{"formula": "Sr3AgHClF3", "sg": "Imm2", "xc": "HSE06", "remark": "or more", "largest eigenvalue of the HSE06 hole effective mass tensor [m_0]": 50, "min[E_VB1(k) − E_VB2(k)] for the top two valence bands near the VBM (HSE06) [eV]": 3.00}
{"formula": "ZrNb2WO4(AsO4)4", "sg": "Pm", "xc": "HSE06", "remark": "or more", "largest eigenvalue of the HSE06 hole effective mass tensor [m_0]": 50}
{"formula": "K6NaMg7H8F13", "sg": "Cm", "xc": "HSE06", "remark": "or more", "largest eigenvalue of the HSE06 hole effective mass tensor [m_0]": 50}